DFT results

AuInSe2 (I-42m), temperature: 300, carriers: electrons, doping: 19 by DFT (r2SCAN) → ratio of the best axis's peak power factor with electrons at 300 K by AMSET to the worst axis's at that doping 1.1, peak figure of merit with electrons at 300 K for an assumed lattice 0.14, electrons' deformation potential 3.3 eV, electronic permittivity, as AMSET was given it 6.6, static permittivity, as AMSET was given it 9.7